Within r²SCAN with the gap of HSE06, with independent particles, SnIF (P21) is found to have a film's extinction coefficient k at 248 nm of 1.81 and a film's refractive index n at 248 nm of 2.92.

Within r²SCAN with the gap of HSE06, with independent particles, Bi4O4SeCl2 (I4/mmm) is found to have a film's extinction coefficient k at 248 nm of 1.76 and a film's refractive index n at 248 nm of 3.15.

Li2Ba4SrGa2P4H2S2 (Imm2) was studied in r²SCAN with the gap of HSE06, with independent particles, where its film's extinction coefficient k at 248 nm equals 1.78 and its film's refractive index n at 248 nm equals 2.75.

CoTiN2 (I-42d) was studied in r²SCAN with the gap of HSE06, with independent particles, where its film's extinction coefficient k at 248 nm equals 1.33 and its film's refractive index n at 248 nm equals 2.13.

Within r²SCAN, with independent particles, La6Ni6P16S (R3m) is found to have a film's extinction coefficient k at 248 nm of 2.24 and a film's refractive index n at 248 nm of 2.41.

Within r²SCAN, with independent particles, Au3Si4P4H (P3m1) is found to have a film's extinction coefficient k at 248 nm of 2.62 and a film's refractive index n at 248 nm of 2.61.

ZnTe (F-43m) was studied in r²SCAN with the gap of HSE06, with independent particles, where its film's extinction coefficient k at 248 nm equals 1.87 and its film's refractive index n at 248 nm equals 3.95.

ReRuOsB6 (P-3m1) was studied in r²SCAN, with independent particles, where its film's extinction coefficient k at 248 nm equals 2.30 and its film's refractive index n at 248 nm equals 2.88.

Within r²SCAN+U with the gap of HSE06, with independent particles, delafossite CuCoO2 (R-3m) is found to have a film's extinction coefficient k at 248 nm of 1.70 and a film's refractive index n at 248 nm of 2.88.

Hg2MnTe3 (Imm2) was studied in r²SCAN with the gap of HSE06, with independent particles, where its film's extinction coefficient k at 248 nm equals 1.27 and its film's refractive index n at 248 nm equals 2.18.

Cu2Pt3O8 (C2/m) was studied in r²SCAN+U with the gap of HSE06, with independent particles, where its film's extinction coefficient k at 248 nm equals 0.91 and its film's refractive index n at 248 nm equals 2.86.

Within r²SCAN+rVV10 with the gap of HSE06, with independent particles, ordered LiIn0.25Ga0.75Te2 (P-4) is found to have a film's extinction coefficient k at 248 nm of 1.57 and a film's refractive index n at 248 nm of 2.77.

Within r²SCAN, with independent particles, Ti3Ta4W12Ru4Os4Sn3 (Cmmm) is found to have a film's extinction coefficient k at 248 nm of 2.92 and a film's refractive index n at 248 nm of 2.74.

SrLaYSe4 (I212121) was studied in r²SCAN with the gap of HSE06, with independent particles, where its film's extinction coefficient k at 248 nm equals 1.85 and its film's refractive index n at 248 nm equals 2.82.

PbBi4Nb2O11Te (Pmc21) was studied in r²SCAN with the gap of HSE06, with independent particles, where its film's extinction coefficient k at 248 nm equals 1.75 and its film's refractive index n at 248 nm equals 2.93.

Ir3B (R-3c) was studied in r²SCAN, with independent particles, where its film's extinction coefficient k at 248 nm equals 2.20 and its film's refractive index n at 248 nm equals 2.33.

Bi6Ti3O14Te (Pnc2) was studied in r²SCAN with the gap of HSE06, with independent particles, where its film's extinction coefficient k at 248 nm equals 1.66 and its film's refractive index n at 248 nm equals 3.14.

Within r²SCAN, with independent particles, NaY3Se4 (I4/mmm) is found to have a film's extinction coefficient k at 248 nm of 1.36 and a film's refractive index n at 248 nm of 2.79.

CaLaAgSe2S (Pnma) was studied in r²SCAN with the gap of HSE06, with independent particles, where its film's extinction coefficient k at 248 nm equals 1.67 and its film's refractive index n at 248 nm equals 2.70.

Within r²SCAN, with independent particles, Bi2Ir2O7 (P21) is found to have a film's extinction coefficient k at 248 nm of 1.15 and a film's refractive index n at 248 nm of 2.60.

CuMnO3 (P-1) was studied in r²SCAN+U with the gap of HSE06, with independent particles, where its film's extinction coefficient k at 248 nm equals 1.48 and its film's refractive index n at 248 nm equals 3.17.

Within r²SCAN+rVV10 with the gap of HSE06, with independent particles, Li2BeSnTe4 (Pc) is found to have a film's extinction coefficient k at 248 nm of 1.72 and a film's refractive index n at 248 nm of 2.75.

Within r²SCAN with the gap of HSE06, with independent particles, InTi2O5 (C2/m) is found to have a film's extinction coefficient k at 248 nm of 1.20 and a film's refractive index n at 248 nm of 2.80.

Within r²SCAN with the gap of HSE06, with independent particles, Bi2Ti2O7 (Ima2) is found to have a film's extinction coefficient k at 248 nm of 1.29 and a film's refractive index n at 248 nm of 3.22.